DFT results

Within PBEsol, a freestanding sheet of GeSbGaTe4 (remark: doubtful) is found to have an ionization energy of 4.70 eV.